First-principles data

| Compound | Space group | Case | Method | Remark | Result |
|---|---|---|---|---|---|
| tetragonal Bi2 O8 Sb1 V1 | I-4 | 1/1 SL | WC | doubtful: it includes the strain energy of another functional's geometry | formation energy -1.58 eV per atom |
| tetragonal As1 Sb1 Se2 U2 | P-4m2 | 1/1 SL | HSE06 | - | magnetic moment 0.91 μB per atom |
| monoclinic Fe4 Ge1 Sc4 Si3 | Pm | - | HSE06 | doubtful: it includes the strain energy of another functional's geometry | formation energy -0.24 eV per atom |
| B2SbP | Pmc21 | - | HSE06 | - | atomic volume 14.4 Å3/atom |
| orthorhombic Cr2 Rh3 Ru3 Zn4 | Pmmm | 1/1 SL | r2SCAN | - | magnetic moment 0.37 μB per atom |
| ZrTiGe4 | P2/c | 2 + 2 superlattice | PET-OMAD-S (machine-learned potential) | - | atomic volume 16.6 Å3/atom |
| PbAt2 | - | sheet, two layers, parallel, At over Pb | TPSS | - | electron affinity χ 3.82 eV |
| monoclinic Na1 Po1 S1 Se1 | P2/c | 2/2 SL | r2SCAN | - | crystal density 5.609 g cm⁻³; nearest-neighbor distance averaged over all atoms 2.821 Å; a 7.171 Å; lattice parameter b 8.339 Å; c lattice constant 7.167 Å; conventional unit-cell parameter β 108.6 deg |
| orthorhombic Ag1 Au1 Ba1 Cu1 Pt2 | Pma2 | 2/2 SL | r²SCAN+rVV10 | - | atomic volume 19.6 Å3/atom |
| TaMoV2C2 | Pm | - | r2SCAN | - | average distance from V to its 3 nearest neighbors 2.055 Å |
| monoclinic S2 Se6 Sn1 Ti1 Zr2 | Cm | 2/2 SL | rVV10 | - | electronic DOS in a window of about ±0.4 eV centered on the Fermi energy 0.240 states/eV per atom |
| MnRuAs4 | P2/m | - | r2SCAN | - | average distance from As to its 4 nearest neighbors 2.470 Å |